First-principles data

With HSE06, we obtain for Cu₂HgSSe₃Si (Pmn2₁) a computed bandgap energy of 1.3 eV. With HSE06, we obtain for Nb₇O₄₈Pb₁₆SbTi₄Zn₄ (Cm) a computed bandgap energy of 2.8 eV. With DD-RSH-CAM with spin-orbit coupling, we obtain for inverse spinel Ga₂MgO₄ (Imma) a computed bandgap energy of 6.1 eV. With HSE06 with spin-orbit coupling, we obtain for AsGa₁₆N₁₅ (Im3̄m) a computed bandgap energy of 0.5 eV. With HSE06, we obtain for LaMoO₄ (I4₁/a) a computed bandgap energy of 1.7 eV. Calculations on CsPt4Ge4 (I4/m) with r2SCAN yield a computed bandgap energy of 0.0 eV. Calculations on GaGe₂Sb (I4̄2d) with HSE06 with spin-orbit coupling yield a computed bandgap energy of 0.3 eV. With DD-RSH-CAM with spin-orbit coupling, we obtain for GeHf₃O₁₂Sr₄ (P1̄) a computed bandgap energy of 7.2 eV. With HSE06, we obtain for beta-NOTa a computed bandgap energy of 3.1 eV. When it is measured, the band gap is 2.5 eV. With HSE06, we obtain for O₃TlV (Pbcm) a computed bandgap energy of 3.9 eV. Calculations on BaSnO2 (C2/c) with r2SCAN yield a computed bandgap energy of 2.3 eV. Calculations on In₂OSc₄ (I4/mmm) with r2SCAN yield a computed bandgap energy of 0.0 eV.